Calculated properties

Task: estimate the rev-vdW-DF2 result for the conversion of adsorbed HCOOH and adsorbed chlorine into adsorbed HCOO and adsorbed HCl on Ir(111).
Answer: TS O···H distance (bond cleavage) 1.24 angstrom, length of the forming H-Cl bond in the transition state 1.54 angstrom, TS imaginary mode frequency with a frozen slab (absolute value) 499 cm⁻¹, net adsorbate charge at the transition state from Bader analysis -0.43 e and ZPE correction to Ea,fwd -0.13 eV

Task: estimate the transition-state theory on r2SCAN+rVV10 result for the reaction [C4H10O2Si]H* + HfCp(NMe2)3 → [C4H10O2Si]Hf(C5H5)(NMe2)2* + HNMe2 (HfCp(NMe2)3 = (cyclopentadienyl)tris(dimethylamido)hafnium) at a full inhibitor layer of butyltrihydroxysilane (bound by Si(nBu)(OH)3 + H* → SiC4H11O2* + H2O; 2.8 per nm²) on a-SiO2 (4.1 OH/nm²) (1.45 nm² cell, gas at 10 Pa) (remark: not checked against measurements; from a constrained structure, not a true saddle; one patch of a glass that a learned potential made; the slab has a lower form; the true top may be higher; with estimated vibrations).
Answer: Arrhenius activation energy for reaction from the adsorbed state (250 °C) 0.68 eV, lg(A/s⁻¹) for the forward reaction of the adsorbed reactant, T = 250 °C 10.2, log10 of the first-order rate constant for reaction of the adsorbed species, in s⁻¹, at 250 °C 3.7, decadic logarithm of the reverse reaction rate constant, k in s⁻¹, at 250 °C -0.3 and decadic logarithm of the reaction probability per incident molecule at 250 °C -6.9

Task: estimate the ωB97M-V/SMD//B3LYP-D4 with no outer waters result for aqueous [Mn(HO2)(OH)(H2O)4] (octahedral, sextet, ligand bound by 1 O, protonated at O; ligand, in any protonation state: peroxide).
Answer: E_HOMO -8.076 eV, LUMO energy level (E_LUMO, potentially a diffuse state) 0.591 eV, Gibbs energy of solvation in a continuum solvent -166.8 kJ/mol and dipole moment 5.13 D

Task: estimate the ωB97M-V//r2SCAN+rVV10 result for the reaction GeH4 → GeH3* + H* (with the H going to the surface's N or O, opening one of the surface's Si-N bonds) on amorphous Si2N2O (1.7 NH2/nm², 3.4 OH/nm², 3.4 NH/nm²) (1.18 nm² cell) (remark: r2SCAN+rVV10 missed its lab check on barriers; an unconfirmed saddle; its edge-sharing tetrahedra may be unusually reactive; one patch of a glass that a learned potential made; the slab has a lower form).
Answer: activation energy from the adsorbed state 1.90 eV and ETS relative to the separated reactants 1.57 eV